DFT results

Compound  System  Method  Reacting Mo-F distance at the transition state [Å]  Reacting F-Ti distance at the transition state [Å]
clean (100)-oriented TiN surface  reaction MoF6 → MoF5* + F* at a full inhibitor layer of bis(dimethylamino)dimethylsilane (bound by SiMe2(NMe2)2 → SiC4H12N* + C2H6N*; 1.1 per nm²), less one molecule per cell,, slab cell with a surface area of 1.78 nm²  r2SCAN+rVV10  2.56  1.99